## hydroxylated monoclinic HfO2(-111), with 2.3 terminal OH and 2.3 bridging OH per nm², Cl atom (in Cl2OV; bonded to V, and to Hf of the surface) of the adsorbed product of the step O-H* + VOCl3 → O-VOCl2* + HCl, coverage 0.76 per nm²
r2SCAN ΔSCF on r2SCAN+rVV10 geometries results
remark: not checked against measurements; the product may have lower forms
Cl 2p3/2 BE shift (reference: Cl attached to V in VOCl3 vapor): -2.42 eV
initial-state term of ΔEB(Cl 2p3/2) relative to Cl attached to V in VOCl3 gas: -1.22 eV
core-hole screening part of the Cl 2p3/2 CLS relative to Cl bonded to V in an isolated VOCl3 molecule: -1.20 eV

## N2O on the bare aluminum (111) surface, coverage 0.91 per nm², reacted: split into N2 (unbound) and O (on Al), 1 N-O bond opened
r2SCAN+rVV10 results
remark: this method missed its lab check; other products may be lower
ΔE_ads, reactive, from the gas phase (exothermic < 0): -5.15 eV

## the reaction (CH3)3CNH2* → CH3C(CH2)(CH3)NH2* + H* on Mo(110) precovered with 8.0 Cl per nm², 1.12 nm² cell
harmonic transition-state theory on r2SCAN+rVV10//rev-vdW-DF2 results
remark: the same calculation in rev-vdW-DF2 missed its lab check on clean surfaces' barriers; the layer rearranges into a higher form than its reference, and a lower one may exist; the barrier may be too high, as the path starts above the reactants' lowest state; may be too fast, as any rise to the separated fragments isn't counted
log₁₀ of the forward rate constant kf (s⁻¹) at 200 °C: -0.6
log₁₀ of the forward rate constant kf (s⁻¹) at 300 °C: 1.5
log₁₀ of the forward rate constant kf (s⁻¹) at 400 °C: 3.1

## reaction Cu(hfac)2(g) + Si2H6(g) → Cu(s) + 2 SiH3OC(CF3)(CHC(CF3)(O))(g), hfac: hexafluoroacetylacetonate
optB88-vdW//rev-vdW-DF2 results
remark: this method missed its lab check, putting depositions too far uphill
reaction energy (electronic): -1.63 eV
free energy of reaction, ΔGr, at 200 °C and a partial pressure of 1 bar for each gas: -1.74 eV
free energy of reaction, ΔGr, at 300 °C and a partial pressure of 1 bar for each gas: -1.78 eV
free energy of reaction, ΔGr, at 400 °C and a partial pressure of 1 bar for each gas: -1.82 eV

## MoSi2 (No. 139), chemical (antisite) disorder, long-range order parameter 0.90, where 1 is ordered and 0 random, begun with parallel moments
PBEsol results
remark: relaxed without spin
approximate Mo share of the projected DOS at the Fermi level: 78 %
approximate Si share of the projected DOS at the Fermi level: 22 %

## gaseous GaBr2, name: gallium dibromide
binary-encounter-Bethe (BEB) theory on Hartree-Fock orbitals with an ωB97M-V threshold results
remark: this method missed its lab check
maximum total EI cross section: 10.8 Å²

## V_Ga near the interface of SiO2 on the polar faces of Al0.25Ga0.75N, 0.8 Å into the Al0.25Ga0.75N from interface 1, the metal face, (0001), of Al0.25Ga0.75N against SiO2, at a site bonded to 3 N + 1 O
HSE06 results
remark: one site in one model; a metastable level; includes a wider rearrangement of the stack; not converged with the cell's size; this method missed its lab check
ε(-1/-2) − E_VBM, a-SiO2: 3.17 eV
trap level (-1/-2) below EC of a-SiO2: 4.31 eV

## amorphous In-Ga-O with In:Ga = 1:2, O atom (bonded to 2 In and 2 Ga; 2.80 Å from the defect) at an O vacancy (charge +2; the missing O was bonded to 2 In and 1 Ga; nearest metals Ga at 2.0 Å, In at 2.1 Å, In at 2.5 Å, In at 3.0 Å and In at 3.2 Å)
r2SCAN results
remark: such values missed their lab check; a learned potential made the glass
¹⁷O NMR quadrupolar coupling parameter C_Q: -2.38 MHz
asymmetry parameter η of the electric field gradient tensor: 0.77

## complexation equilibrium [Fe(C6H4O2)(H2O)4](aq) + C6H4O2²⁻(aq) ⇌ [Fe(C6H4O2)2(H2O)]²⁻(aq) + 3 H2O, ligand, in any protonation state: catecholate
r2SCAN-D4/SMD//B3LYP-D4 with 12 explicit outer waters results
remark: the same calculation in ωB97M-V/SMD missed its lab check; the method's mean absolute error on like measurements is 2.9 log units
decadic logarithm of the complexation constant at 25 °C: 4.9

## reaction AlH3(N(CH3)3)* → AlH3* + N(CH3)3* on Al-terminated θ-CuAl2(001) precovered with 1.1 hfac per nm², 1.83 nm² cell, hfac: hexafluoroacetylacetonate
RPBE//rev-vdW-DF2 results
remark: the saddle has no imaginary mode on a rigid slab; the clean surface's cell may differ in width
transition-state destabilization relative to the clean surface, both energies referenced to the gas (positive = less stable): 0.32 eV

## monoclinic ZrO2 (P21/c), Tc on Zr's site, net spin 2 μB at charge -3 and 1 μB at charge -4, in a metastable form at charge -3
HISS results
remark: one charge is never the lowest (negative U)
mass-weighted lattice relaxation ΔQ between the -3 and -4 charge states: 7.95 amu^½ Å
maximum atomic displacement between charge states -3 and -4: 0.94 Å

## β-Ga2O3 (No. 12), N_O–Li_i complex, charge +1, spin 1/2, on the O site with 3 Ga at a mean 1.87 Å, about C1 symmetry, nucleus: Ga with 5 O at 1.94 to 2.13 Å and 1 N at 1.95 Å, 1.95 Å from the atom with the most spin
HSE06 results
remark: the isotropic part lacks core polarization
isotropic hf interaction constant a of ⁶⁹Ga: -118 MHz
b(⁶⁹Ga) (axial hf term, A∥ = a + 2b): 2.08 MHz